DFT results

1. the gas-phase reaction cyclo[CH(SiCl3)CHCHCHCH] → Cp + SiCl3: a collision-limit estimate on ωB97M(2)//PBE0-D3(BJ) with Lindemann falloff (remark: not checked against measurements) log10 of an upper bound on the rate constant in s⁻¹ (300 °C, in 100 Pa of N2) -9.7
2. amorphous 2:1:2 indium-gallium-zinc oxide, O atom (neighbours Zn at 1.88 Å (which has 3 O), Zn at 1.94 Å (4 O), In at 2.03 Å (6 O); 3.02 Å from the defect) at an O vacancy (charge 0; the missing O was bonded to 1 In and 3 Zn; nearest metals Zn at 1.5 Å, Zn at 1.6 Å, In at 2.0 Å, Zn at 3.1 Å and Ga at 3.6 Å), convolved with a 1 eV broadening function, energies calibrated on the observed peak of ZnO: r²SCAN with half a core hole (remark: such values missed their lab check; a learned potential made the glass) peak energy of the O K-edge absorption (5th of 5 peaks) 545.9 eV
3. pristine Mo(110), reaction Mo(PhEt)2 → Mo(PhEt)* + PhEt* (Mo(PhEt)2 = bis(ethylbenzene)molybdenum) at a full inhibitor layer of pyridine (bound by pyridine → C5H4N* + ½ H2; 4.6 per nm²), 1.54 nm² slab cell, gas phase at 10 Pa: transition-state theory on r²SCAN+rVV10 (remark: not checked against measurements; a structure isn't fully relaxed; a surface atom is drawn up, over an unknown barrier; from a constrained structure, not a true saddle; with estimated vibrations) log10 of the prefactor of the reaction from the adsorbed state in s⁻¹ (250 °C) 13.7, log10 of the rate constant of the reaction from the adsorbed state in s⁻¹ (250 °C) -53.9
4. amorphous In-Ga-Zn oxide (In:Ga:Zn = 4:1:1), O atom (neighbours Ga at 1.90 Å (which has 5 O), In at 2.12 Å (6 O), In at 2.22 Å (6 O), Zn at 2.27 Å (5 O)), defect-free, quenched sample 4, rearranged to a lower form, 1 eV broadening, energy scale calibrated to ZnO's measured peak: r²SCAN with a full core hole (remark: such values missed their lab check; a learned potential made the glass) onset of the O K-edge absorption (where the cross-section reaches 0.25 Mb) 531.94 eV, centroid of the O K-edge absorption (over 528 to 548 eV) 538.23 eV, peak energy of the O K-edge absorption (1st of 2 peaks) 534.2 eV, peak energy of the O K-edge absorption (2nd of 2 peaks) 539.4 eV
5. 4H-SiC in P63mc, B on Si's site next to a vacancy of C, 4H polytype, charge -1, on the C site with 4 Si at 1.88 to 1.90 Å and the Si site with 4 C at 1.88 to 1.89 Å, atom: C with 1 B at 1.63 Å and 3 Si at 1.90 to 1.92 Å, 1.6 Å from the defect: PBEsol ΔSCF on r²SCAN geometries (remark: such values missed their lab check) core-level C 1s binding-energy shift (relative to the same site in the perfect crystal) -0.18 eV, core-level C 1s binding-energy shift (relative to the mean over C's sites in the perfect crystal) -0.21 eV
6. InGaZnO4 in the amorphous phase, O atom (bonded to 1 In and 2 Ga; 2.67 Å from the defect) at an O vacancy holding one H (charge +1; as H on metal; the missing O was bonded to 1 In, 1 Ga and 1 Zn; nearest metals Zn at 2.0 Å, Ga at 2.0 Å, In at 2.5 Å, Ga at 2.7 Å and Ga at 3.1 Å): HSE06 on r²SCAN geometries (remark: such values missed their lab check; a learned potential made the glass) quadrupole coupling C_Q of ¹⁷O 5.67 MHz
7. Co(CH2CHCH2)(CO)* fragmentation step giving Co(CH2CHCH2)* + CO* on an Co(0001) slab: harmonic transition-state theory on rev-vdW-DF2 (remark: this method missed its lab check on barriers) log10 of the forward rate constant in s⁻¹ (200 °C) 11.1, log10 of the forward rate constant in s⁻¹ (300 °C) 11.4, log10 of the forward rate constant in s⁻¹ (400 °C) 11.5, log10 of the backward rate constant in s⁻¹ (300 °C, per site at unit coverages) 12.2
8. thermal atomic layer deposition of Ir on Ir(111) from IrH(CO)4 and O3, with IrH(CO)4 dosed first, doses: 10 Pa for 2 s then 100 Pa for 10 s, with 5 s purges: a mean-field microkinetic model on optB88-vdW//rev-vdW-DF2 (worse than guessing on published processes) (remark: this model missed its lab check; the model has no sink for the precursor's carbon, so any that stays limits growth; saturation is unsure, as dense layers rebuild the surface) lowest temperature of the ALD window (scanned from 50 to 400 °C) 50 °C
9. gas-phase reaction Ta(NtBu)(NEtMe)3 → Ta(NtBu)H(NEtMe)2 + MeN=CHMe: ωB97M(2)//PBE0-D3(BJ) (remark: not checked against measurements) reaction enthalpy at 298 K 167.2 kJ/mol
10. pristine TiN(100), bis(cyclopentadienyl)dihydridomolybdenum adsorbed on a full inhibitor layer of acetic acid (bound by AcOH → C2H3O2* + ½ H2; 5.6 per nm²), 1.78 nm² slab cell, gas phase at 10 Pa: transition-state theory on rev-vdW-DF2//r²SCAN+rVV10 (remark: not checked against measurements; with estimated vibrations) log10 of the equilibrium fractional coverage by the intact molecule, ignoring reactions (250 °C) -9.9
11. α-cristobalite SiO2(101) with 4.9 single Si-OH groups per nm², reaction O-SiMe3* + HfCl4 → O-HfCl3* + SiMe3Cl (inhibitor's displacement; following O-H* + SiMe3(NMe2) → O-SiMe3* + HNMe2; the grafted Si is bonded to one O of the surface), 1.63 nm² slab cell: RPBE//r²SCAN+rVV10 (remark: not checked against measurements) adsorption energy before reaction (negative if bound) 0.15 eV, reaction energy (from the separated reactants to the separated products) 0.01 eV, reaction energy (from the separated reactants to the separated products, at the best site found) -0.03 eV, reaction energy (from the separated reactants to the adsorbed products, before desorption) 0.80 eV, desorption energy of the gaseous product -0.79 eV
12. tetragonal (P42/nmc) Hf0.5Zr0.5O2 with Ge on 6.25% of the cation sites, clamped to the polar phase's (111) plane at 0% biaxial strain, in its own lowest orientation, one quasi-random Hf15Zr15Ge2O64 cell: r²SCAN+rVV10 volume per cation site 33.25 Å³, mean in-plane stress (positive if tensile) 0.0 GPa
13. the reaction 3 Rh(acac)(CO)2(g) + 4/3 Si3H8(g) → Rh3Si4(s) + 3 CH3CCH(g) + 3 CH2CO(g) + 6 CO(g) + 23/6 H2(g) + 3 H2O(g), acac: acetylacetonate: CCSD(T) with measured sublimation enthalpies and rev-vdW-DF2's formation energy of the solid reaction enthalpy at 298 K 3.50 eV
14. Si, substitutional Sc atom, charge 0, spin 1/2, about Cs symmetry, nucleus: Si with 4 Si at 2.32 to 2.36 Å, 2.32 Å from the atom with the most spin, mean of 2 alike: r²SCAN on HSE06 geometries (remark: sensitive to the k-mesh) net spin on the atom (in its Voronoi cell) 0.013 electrons
15. substitutional F at the O site in a-InGaZnO with In:Ga:Zn = 2:1:1, O site with initial bond lengths O–Ga = 1.86 and 1.88 Å, O–Zn = 2.10 Å, O–In = 2.14 Å: HSE06 (relaxed in HSE06) (remark: a learned potential made the glass; not checked against measurements; one site in one model) reaction energy of filling the O vacancy (negative if favourable) (from ½F2, charge 0 when empty and +1 when filled, Fermi level at the conduction band minimum) -4.13 eV, reaction energy of filling the O vacancy (negative if favourable) (from ½F2, charge +2 when empty and +1 when filled, Fermi level at the conduction band minimum) -4.38 eV
16. Ni-terminated δ-Ni2Si(100) with a flat, clean surface, terminated with the top layer 0.19 Å above the next ((Si)) layer, (1×1) surface cell: r²SCAN + Boltzmann transport (remark: this method missed its lab check on pure metals) diffuseness 1 - p of electron scattering (share of drift momentum lost, 0 if specular) 0.551, added resistivity times thickness per surface of a thick film (averaged over current directions) 12.10 μΩ cm nm, added resistivity times thickness per surface of a thick film (current along [010]) 10.85 μΩ cm nm, added resistivity times thickness per surface of a thick film (current along [001]) 13.35 μΩ cm nm, diffuseness 1 - p of electron scattering (share of drift momentum lost, 0 if specular) (before relaxation) 0.521, added resistivity times thickness per surface of a thick film (if it were fully diffuse) 21.97 μΩ cm nm
17. gas-phase dissociative electron attachment e⁻ + disilazane → SiH3NH + SiH3⁻: B2GP-PLYP-D3(BJ)//ωB97X-D3(BJ) (remark: not checked against measurements) thermochemical threshold energy at 0 K 3.39 eV
18. AlN2Ti in I41/amd, #141, Mo hopping between interstitial positions, chemically ordered alloy: r²SCAN Bader charge of Mo (in the lowest state) 1.27 e, magnetic moment of Mo (in the lowest state) 0.0 μB, relaxation volume (in the lowest state) 23.7 Å³, shortest Mo-N distance (in the lowest state) 2.11 Å, shortest Mo-Ti distance (in the lowest state) 2.54 Å
19. substitutional Mg on the Ta site in amorphous Ta36Si14N50, mean across local environments, one per site: r²SCAN (remark: not checked against measurements; a learned potential made the glass; only 1 site gave a value) substitution energy (against bulk Mg and bulk Ta) -0.22 eV
20. scission of the Si-N bond of Si(NH2)F2-NHSiH3 (a Si3N4 model cluster) by HF2⁻ in aqueous solution, associative pathway, 3 additional explicit waters, etchant concentration 1 mol/L: r²SCAN-D4/SMD//B3LYP-D4 (remark: this method missed its lab check; the change with temperature is unreliable; ωB97M-V's Si-N barriers are far below those from measured etch rates) log10 of the Eyring rate per bond in s⁻¹ (80 °C, 1 mol/L of etchant) 7.4
21. amorphous 2:2:1 indium-gallium-zinc oxide, O atom (bonded to 3 In and 1 Zn at 2.06 to 2.19 Å), no defects, quench #5: r²SCAN (remark: such values missed their lab check; a learned potential made the glass; the sign means little, as η is near 1) quadrupole coupling C_Q of ¹⁷O -2.66 MHz, field-gradient asymmetry η 0.92
22. AlLi in Fd-3m, #227, C interstitial defect: r²SCAN relaxation volume (256-site supercell) 10.8 Å³, distance from the defect atom to the nearest Al atom 1.92 Å
23. C vacancy near the interface of SiO2 on 4H-SiC(1-100), distance to interface 1: 5.6 Å, within 4H-SiC, site coordination: 4 Si: r²SCAN (remark: one site in one model; the same calculation in HSE06 missed its lab check) transition level above valence band of 4H-SiC (+2/+1) 1.08 eV, transition level above valence band of 4H-SiC (+1/0) 1.41 eV
24. bare W(110) surface, surface W atom (bonded to 10 W, and to C of the adsorbate; level with the adsorbate-free surface's top heavy atom) beside intact adsorbed HCOOH, coverage 0.88 × 10¹⁴ cm⁻²: r²SCAN on r²SCAN+rVV10 geometries Bader charge of W (ground state) 0.22 e, Bader charge of W (with the core hole, counting its charge) -0.36 e